Calculations on the Si_Ga-N_As associate in GaAs (0 charge state, S = 1/2, symmetry close to Cs) with DD-PBE0 on HSE06 geometries (remark: this charge is never the stable one; probably depends on the cell's size) yield a net spin on all the As atoms of 0.40 electrons, a net spin on all the Ga atoms of 0.46 electrons, a net spin on all the N atoms of 0.06 electrons and a net spin on all the Si atoms of 0.09 electrons.